Ti2TaNi2Al5 intermetallic (P4/mbm), (101) facet, 7.1 Å slab / DFT-PBEsol / γ_surf 2.3 J/m^2
PrFe2Si2 (I4/mmm), (101) surface, 7.3 Å film / PET-OMat-S (machine-learned potential) / γ_surf 1.8 J/m^2
Co2NiAl (I-4m2), (100) surface, 3.6 Å film / DFT-r2SCAN (remark: doubtful: it includes the strain energy of another functional's geometry) / γ_surf 2.3 J/m^2
AgCuIn2Se4 (silver copper indium selenide) (I-42m), (100) facet, 8.9 Å slab / DFT-r2SCAN / γ_surf 0.8 J/m^2
In3Se4 (C2/m), (110) surface, 7.6 Å film / DFT-PBEsol / γ_surf 0.2 J/m^2
ScMoO2 (scandium molybdenum oxide) (R-3m), (11-20) facet, 7.6 Å slab / vdW-DF-cx (remark: doubtful: it includes the strain energy of another functional's geometry) / γ_surf 0.8 J/m^2
Ti3VCN3 (R3m), (11-20) surface, 7.4 Å film / DFT-PBEsol / γ_surf 3.1 J/m^2
YbCuAs2 (ytterbium copper arsenide) (P4/nmm), (100) facet, 3.9 Å slab / DFT-HSE06 (remark: doubtful: it includes the strain energy of another functional's geometry) / γ_surf 0.7 J/m^2